Calculations on Mn5Fe3 [Cmmm] with PBEsol (remark: doubtful) yield a transverse elastic wave velocity in the polycrystal of 4.153 km s⁻¹ and a Debye temperature Θ$_{D}$ from the average sound velocity of 626.8 K.
With HSE06, we obtain for NbPt$_{2}$ [Immm, orthorhombic] a transverse elastic wave velocity in the polycrystal of 2.682 km s⁻¹ and a Debye temperature Θ$_{D}$ from the average sound velocity of 356.8 K.
Calculations on CCr$_{2}$GeLaSi [P4mm, tetragonal] with HSE06 yield a transverse elastic wave velocity in the polycrystal of 3.803 km s⁻¹ and a Debye temperature Θ$_{D}$ from the average sound velocity of 501.6 K.
With PBEsol, we obtain for BiGd$_{2}$N [P4/nmm, tetragonal] a transverse elastic wave velocity in the polycrystal of 1.863 km s⁻¹ and a Debye temperature Θ$_{D}$ from the average sound velocity of 216.9 K.
With r2SCAN+D3(BJ), we obtain for ordered TiTaTe$_{0.25}$Se$_{0.75}$ [I4mm, tetragonal] a transverse elastic wave velocity in the polycrystal of 2.262 km s⁻¹ and a Debye temperature Θ$_{D}$ from the average sound velocity of 279.4 K.
Calculations on AuBiSn [R$\bar{3}$m, rhombohedral] with rVV10 yield a transverse elastic wave velocity in the polycrystal of 0.790 km s⁻¹ and a Debye temperature Θ$_{D}$ from the average sound velocity of 86.01 K.
Calculations on AlAs$_{3}$BIn [P3m1, trigonal] (P3m1 order with 50% unlike pairs) with PET-MAD-S 1.6 (machine-learned potential) yield a transverse elastic wave velocity in the polycrystal of 2.928 km s⁻¹ and a Debye temperature Θ$_{D}$ from the average sound velocity of 349.6 K.
Calculations on As$_{7}$B$_{6}$In [R3, rhombohedral] with PBEsol yield a transverse elastic wave velocity in the polycrystal of 4.173 km s⁻¹ and a Debye temperature Θ$_{D}$ from the average sound velocity of 552.5 K.
With PBEsol, we obtain for Ag$_{2}$Br$_{2}$HgI$_{2}$ [P1, triclinic] a transverse elastic wave velocity in the polycrystal of 0.928 km s⁻¹ and a Debye temperature Θ$_{D}$ from the average sound velocity of 96.39 K.
Calculations on titanium orthosilicate (TiSiO$_{4}$) [Cmmm, orthorhombic] with PBEsol yield a transverse elastic wave velocity in the polycrystal of 5.934 km s⁻¹ and a Debye temperature Θ$_{D}$ from the average sound velocity of 939.6 K.
With r2SCAN, we obtain for As$_{2}$K$_{2}$Si [Ibam, orthorhombic] a transverse elastic wave velocity in the polycrystal of 2.056 km s⁻¹ and a Debye temperature Θ$_{D}$ from the average sound velocity of 220.3 K.
Calculations on CuTa [Cmcm, orthorhombic] with PBEsol yield a transverse elastic wave velocity in the polycrystal of 2.073 km s⁻¹ and a Debye temperature Θ$_{D}$ from the average sound velocity of 284.6 K.
Calculations on AlMo$_{4}$TiW$_{2}$ [R3m, rhombohedral] (R3m order with 75% unlike pairs) with EAM (force field) yield a transverse elastic wave velocity in the polycrystal of 2.978 km s⁻¹ and a Debye temperature Θ$_{D}$ from the average sound velocity of 391.1 K.
With HSE06, we obtain for MnPt$_{4}$Zn [P4/mmm, tetragonal] (remark: not the ground state) a transverse elastic wave velocity in the polycrystal of 2.155 km s⁻¹ and a Debye temperature Θ$_{D}$ from the average sound velocity of 292.7 K.
Calculations on GeRb$_{2}$Se$_{4}$Zn [P4/nbm, tetragonal] with PET-OMAD-S (machine-learned potential) yield a transverse elastic wave velocity in the polycrystal of 1.809 km s⁻¹ and a Debye temperature Θ$_{D}$ from the average sound velocity of 198.2 K.
With PBEsol, we obtain for ordered MnCoPdGa$_{0.5}$Al$_{0.5}$ [P$\bar{4}$m2, tetragonal] a transverse elastic wave velocity in the polycrystal of 2.857 km s⁻¹ and a Debye temperature Θ$_{D}$ from the average sound velocity of 407.4 K.
Calculations on Sr4SSe3 [Cmmm] with PBEsol yield a transverse elastic wave velocity in the polycrystal of 2.622 km s⁻¹ and a Debye temperature Θ$_{D}$ from the average sound velocity of 281.3 K.
Calculations on MnPd$_{6}$V [P4/mmm, tetragonal] (at 10 GPa) with PBEsol yield a transverse elastic wave velocity in the polycrystal of 2.961 km s⁻¹ and a Debye temperature Θ$_{D}$ from the average sound velocity of 414.1 K.
Calculations on Zn3FeS4 [I-42m] with PBEsol yield a transverse elastic wave velocity in the polycrystal of 2.725 km s⁻¹ and a Debye temperature Θ$_{D}$ from the average sound velocity of 340.8 K.
Calculations on ZnSiSbP [I212121] with PBEsol yield a transverse elastic wave velocity in the polycrystal of 2.956 km s⁻¹ and a Debye temperature Θ$_{D}$ from the average sound velocity of 345.9 K.
Calculations on Al$_{4}$Co$_{2}$Pt [R$\bar{3}$m, rhombohedral] (R-3m order with 50% unlike pairs) with PET-OMat-S (machine-learned potential) yield a transverse elastic wave velocity in the polycrystal of 3.338 km s⁻¹ and a Debye temperature Θ$_{D}$ from the average sound velocity of 459.7 K.
Calculations on ordered BeSiP$_{1.5}$As$_{0.5}$ [C2, monoclinic] with r2SCAN yield a transverse elastic wave velocity in the polycrystal of 5.012 km s⁻¹ and a Debye temperature Θ$_{D}$ from the average sound velocity of 637.7 K.
Calculations on AlB$_{3}$N$_{4}$ [Cm, monoclinic] with rev-vdW-DF2 yield a transverse elastic wave velocity in the polycrystal of 5.425 km s⁻¹ and a Debye temperature Θ$_{D}$ from the average sound velocity of 884.0 K.
Calculations on FePt$_{2}$Ti [I4/mmm, tetragonal] with HSE06 yield a transverse elastic wave velocity in the polycrystal of 2.739 km s⁻¹ and a Debye temperature Θ$_{D}$ from the average sound velocity of 372.2 K.
Calculations on Ta8Ni3Pt [Ibam] with EAM (force field) yield a transverse elastic wave velocity in the polycrystal of 1.858 km s⁻¹ and a Debye temperature Θ$_{D}$ from the average sound velocity of 247.1 K.
Calculations on LaNa$_{2}$Se$_{4}$Y [P2/m, monoclinic] with PBEsol yield a transverse elastic wave velocity in the polycrystal of 2.253 km s⁻¹ and a Debye temperature Θ$_{D}$ from the average sound velocity of 250.2 K.
With PBEsol, we obtain for Co$_{2}$MnTl$_{3}$ [P4/mmm, tetragonal] a transverse elastic wave velocity in the polycrystal of 1.533 km s⁻¹ and a Debye temperature Θ$_{D}$ from the average sound velocity of 201.5 K.
With r2SCAN, we obtain for Co$_{3}$Ru$_{2}$ [P4/mmm, tetragonal] a transverse elastic wave velocity in the polycrystal of 3.177 km s⁻¹ and a Debye temperature Θ$_{D}$ from the average sound velocity of 460.6 K.
With PBEsol, we obtain for scandium tantalate (ScTaO$_{4}$) [Cmmm, orthorhombic] a transverse elastic wave velocity in the polycrystal of 3.748 km s⁻¹ and a Debye temperature Θ$_{D}$ from the average sound velocity of 546.8 K.
Calculations on Ca$_{2}$CdTe$_{3}$ [Immm, orthorhombic] (on the lattice of Ca2MgTe3) with r2SCAN yield a transverse elastic wave velocity in the polycrystal of 2.168 km s⁻¹ and a Debye temperature Θ$_{D}$ from the average sound velocity of 230.2 K.
Calculations on AgAl$_{5}$BaNi [C2/m, monoclinic] with MACE-MPA-0 (machine-learned potential) yield a transverse elastic wave velocity in the polycrystal of 2.926 km s⁻¹ and a Debye temperature Θ$_{D}$ from the average sound velocity of 358.9 K.
Calculations on FeNiSe$_{4}$ [P2$_{1}$/c, monoclinic] with PBEsol yield a transverse elastic wave velocity in the polycrystal of 3.109 km s⁻¹, a Debye temperature Θ$_{D}$ from the average sound velocity of 408.2 K and a spin polarization around the Fermi energy of 0.12 %.